First-principles data

Within r²SCAN, a (010)-oriented ordered Rb₀.₆Li₀.₄I surface (#71) (6.1 Å thick layer) is found to have an IP of 5.73 eV.

Within r²SCAN, a (110)-oriented Mo₂NiW₃ surface (#38) (7.8 Å thick layer) is found to have a vacuum work function of 4.26 eV.

Within r²SCAN+rVV10, AsBaMn₂P (#107) (remark: doubtful: the cells may be in different spin or electronic states, so their differences needn't come from the stated change) is found to have a DOS within ~0.4 eV of EF of 0.793 states/eV per atom.

a (101)-oriented ordered Hf₀.₈Ti₀.₂Zn surface (#123) (12.6 Å thick layer) was studied in r²SCAN, where its E_surf equals 2.17 J m-2.

Within HSE, a 2D form of BrF₆HgP (remark: doubtful) is found to have an IP of 10.95 eV.

Substitutional lead on the indium site (PbIn) (next to 2 Ir) in BaIn₄Ir (#51) (1 of 16 replaced) was studied in r²SCAN, where its DOS within ~0.4 eV of EF equals 0.287 states/eV per atom.

Neutral hydrogen at an interstitial site (Hᵢ) in ordered InTe₀.₂₅Se₀.₃₇₅S₀.₃₇₅ (#6) (32-atom supercell) was studied in r²SCAN+rVV10, where its net magnetic moment of the simulation cell (spin only) equals 0.926 μ_B and its largest local spin magnetic moment μ_spin equals 0.137 μ_B.

Within GGA-PBEsol, substitutional manganese on the nickel site (MnNi) (site 1 of 2) in BaNi₄O₈ (#166) (1 of 8 replaced) (remark: doubtful: the cells may differ in a second way, such as a distortion that only some of them made, so their differences needn't come from the stated change) is found to have a DOS within ~0.4 eV of EF of 0.512 states/eV per atom and a DOS spin polarization near EF of 31.59 %.

gamma-Ge₃N₄ (#227) was studied in B3LYP, where its computed max. energy gap near EF equals 3.883 eV and its computed gap between the highest occupied and lowest unoccupied levels equals 3.883 eV.

Within r²SCAN, a (100)-oriented Ba₄BiOP surface (#107) (5.1 Å thick layer) is found to have an avg. NN distance rNN of 2.819 Å, a film thickness (nucleus to nucleus) of 4.849 Å and a shortest nearest-neighbor distance of 2.488 Å.

ordered Al₀.₇₅Ga₀.₂₅As (#215) was studied in PET-MAD-S 1.6 (machine-learned potential), where its formation enthalpy equals -0.57 eV per atom.

Within HSE, neutral antisite molybdenum on the tungsten sublattice (MoW) (next to 12 Co, 1 Mo and 3 W) in Co₈MoNbW₂ (#156) (36-atom supercell, elemental reference states) (remark: doubtful: it includes the strain energy of another functional's geometry) is found to have an E_f of 0.07 eV.